DFT results

crystal	space group	system	method	remark	result
NH adsorbed on Al-terminated theta-CuAl2(001)	-	-	rev-vdW-DF2	-	net QTAIM charge on the adsorbate -1.67 e; work function change upon adsorption at one adsorbate per 1.46 nm² -0.21 eV; highest harmonic wavenumber of the adsorbate 3369 cm^-1
SiF-covered Ni/Si-terminated NiSi(010) (b < a < c setting)	-	supercell area of 1.16 nm²	rev-vdW-DF2	not checked against measurements; lies above a mixture of thinner and denser layers in rev-vdW-DF2	adlayer formation energy per adsorbate at 3.5 nm⁻², from HF(g), SiH4(g) and H2(g) -2.13 eV
cubic aluminum	Fm-3m	Cu-Ti pair (Cu on Al's site and Ti on Al's site), cell with 108 lattice sites, actual separation 4.03 Å, nominal site separation 3.99 Å, 4 mutual host neighbours	RPBE on rescaled r²SCAN geometries	the same calculation in r2SCAN missed its lab check on indium's pairs in Cu and Ag; takes r2SCAN's k-mesh correction, which is too large for this functional; may not be converged with the k-mesh	binding energy (positive for attraction) 0.044 eV
amorphous Al2O3 with 7.2 OH per nm²	-	reaction O-H* + Ru(EtCp)2 → O-Ru(EtCp)* + EtCpH (Ru(EtCp)2 = bis(ethylcyclopentadienyl)ruthenium) at a full inhibitor layer of (dimethylamino)trimethylsilane (bound by SiMe3(NMe2) + H* → SiC3H9* + C2H7N; 2.7 per nm²), less one molecule per cell,, 1.11 nm² cell, gas at 10 Pa	transition-state theory on rev-vdW-DF2//r²SCAN+rVV10	not checked against measurements; an unconfirmed saddle; one patch of a glass that a learned potential made; the slab has a lower form; with estimated vibrations	log10(net TOF / s⁻¹) at 150 °C, without competing reactions -27.1; log10(net TOF / s⁻¹) at 250 °C, without competing reactions -22.4; log10(net TOF / s⁻¹) at 350 °C, without competing reactions -19.2
gas-phase dissociation AlHMe → AlMe + H	-	-	ωB97M-V//ωB97X-D3(BJ)	not checked against measurements	BDE at 0 K 1.83 eV
amorphous gallium-zinc oxide (1:1 Ga:Zn)	-	hydroxyl's O at interstitial H (charge -1; with two electrons trapped on metals)	LAK ΔSCF on r²SCAN geometries	a learned potential made the glass; without the cell's charged background, about 0.2 eV higher per unit of positive charge; some sites may ionize in a larger cell; most sites include a lasting rearrangement of the glass; most sites are probably less stable than at charge +1	mean O 1s core-level binding-energy shift over 8 sites (relative to the O mean in the defect-free film) 0.98 eV; O 1s binding energy minus its mean over O atoms in the defect-free film, lowest of 8 sites 0.48 eV; ΔBE(O 1s) relative to the O mean in the defect-free film (max of 8 sites) 1.33 eV
CH2CH on CsCl-structured RuSi(110), mixed Ru/Si termination	-	-	optB88-vdW//rev-vdW-DF2	the same calculation in rev-vdW-DF2 missed its lab check	formation energy with CH4(g) and H2(g) as reference states 1.97 eV
orthorhombic Au7Rb3	Cmmm	structure optimized with r2SCAN, axes chosen so that b > c > a	HSE06 + Boltzmann transport with a constant mean free path	not checked against measurements	three-axis average of the transverse orbital MR at a field-mean free path product of 100 T nm 2.2 %; three-axis average of the transverse orbital MR at a field-mean free path product of 1000 T nm 60 %; longitudinal orbital magnetoresistance Δρ/ρ at Bℓ = 100 T nm, averaged over three axes 0.87 %; longitudinal orbital magnetoresistance Δρ/ρ at Bℓ = 1000 T nm, averaged over three axes 18 %
a 5-atom Rh cluster on bare TiN(100)	-	unreacted with the surface	DFT (PBEsol)	the same calculation in r2SCAN+rVV10 missed its lab check	energy of the heaped or upright form less the flat-lying form -0.94 eV
silicon	-	substitutional Sb next to substitutional Zn, charge 0, spin 1/2, about Cs symmetry, nucleus: Zn with 3 Si at 2.32 to 2.40 Å and 1 Sb at 2.57 Å, part of the defect, 2.39 Å from the atom with the most spin	PBEsol on HSE06 geometries	probably depends on the cell's size	⁶⁷Zn quadrupolar coupling constant C_Q -22.7 MHz; Voronoi spin population of the atom 0.083 electrons
an isolated pair of neutral La and Pt atoms	-	lowest electronic state found, relative to the separate atoms	scalar-relativistic Hartree-Fock	not checked against measurements	interaction energy at a separation of 0.4 Å 9175.7 eV; interaction energy at a separation of 0.45 Å 6413.7 eV; interaction energy at a separation of 0.5 Å 4635.2 eV; interaction energy at a separation of 0.6 Å 2569.2 eV; interaction energy at a separation of 0.7 Å 1478.3 eV; interaction energy at a separation of 0.8 Å 889.9 eV
bare Cu(100)	-	ordered monolayer of the thiol C12H23F3S (R-SH → RS* + ½ H2, R = 12,12,12-trifluorododecyl)	r²SCAN+rVV10 on rev-vdW-DF2 geometries	this kind of calculation missed its lab check; without the metal adatoms that real thiolates bind	most favourable monolayer density in terms of energy per molecule (of 3.16, 3.94 and 4.51) 3.94 molecules/nm²
a-Ta2O5 between two TiN(001) contacts (5.2 extra O/nm²)	-	O atom (bonded to 1 Ti at 1.83 Å and 1 Ta at 1.86 Å with an angle of 121°; 1.8 Å into the amorphous Ta2O5 from the electrode's outer plane) in a stack	r2SCAN meta-GGA	one small model of the interface	ground-state atoms-in-molecules (AIM) charge on O -1.09 e; electron gain Δn at the core-hole site (bands within ~1 eV of E_F) -0.01
single La atom inserted into an amorphous SiN:H network with 20 at.% H	-	Fermi level at the middle of the band gap	r2SCAN meta-GGA	not checked against measurements; the glass is a bond-switching model; the guest binds to a flaw of the glass in some cells	thermodynamically stable charge state 1 e
nitrogen incorporated in place of oxygen in an amorphous oxide of In, Ga and Zn in the atomic ratio 3:2:1	-	4-fold O site, pre-defect distances 1.98/2.11 Å to Ga and 2.12/2.19 Å to In	DD-PBE0	a learned potential made the glass; not checked against measurements, and a related check on crystals missed; one site in one model	(1-/1+) transition level below the conduction band 1.45 eV; (1-/1+) transition level above the valence band 1.81 eV
the aqueous cleavage of the Si-Cl bond of Si(OH)3-Cl by OH⁻	-	3 further explicit waters, etchant at 1 mol/L, direct path with no adduct	r²SCAN-D4/SMD//B3LYP-D4	this method missed its lab check	free energy of the pre-reaction complex with respect to the isolated reactants at 25 °C -33.9 kJ mol⁻¹; free energy of activation for Si–O bond formation with Si–Cl bond cleavage and 2 hydrogen transfers at 25 °C, measured from the isolated reactants 8.6 kJ mol⁻¹; relative free energy of the product complex (PC) at 25 °C, with the sum of the isolated reactants set to zero -119.9 kJ mol⁻¹